Simulation summary

| Formula | Symmetry | Method | Remark | Result |
|---|---|---|---|---|
| CdIn2Se4 | #97 | PET-OMat-S (machine-learned potential) | - | formation energy -0.35 eV atom⁻¹ |
| ordered K0.5Na0.5AuTe | #164 | MACE-MPA-0 (machine-learned potential) | - | mean atomic volume 30.7 Å3/atom |
| Ag3CaMgSc | #139 | DFT (r2SCAN) | - | volumetric mass density 5.685 g/cm³; average distance from each atom to its closest neighbor 2.967 Å; unit-cell parameter a 4.901 Å; unit cell dimension c 21.06 Å; average distance between Ca and its 14 nearest neighbours 3.254 Å; average distance between Mg and its 14 nearest neighbours 3.243 Å |
| CaMg2Se3 | P-3m1 | MACE-MPA-0+D3(BJ) (machine-learned potential) | without LO-TO splitting | highest phonon wavenumber at q = 0 (without LO–TO splitting) 320 1/cm |